Simulation summary

Formula, Space group, Case, Method, Remark, Result, measured
Pd4Ni, "I4/mmm, tetragonal", -, PET-OMat-S (machine-learned potential), without LO-TO splitting, top optical phonon 230 cm⁻¹, -
CsCl-type lanthanum antimonide, -, -, MACE-MPA-0 (machine-learned potential), -, energy of formation -1.03 eV per atom, "LaSb (NaCl type, Fm-3m): formation enthalpy = -70.8 kcal/mol"
Ti3MoCo2Cu2, "P4mm, tetragonal", -, r2SCAN meta-GGA, -, calculated band gap 0.00 eV, -
MgCd3SSe3, P3m1, -4.5% biaxial strain in the (0001) plane, vdW-DF3-opt1, -, mean electron mass 0.10 electron masses, -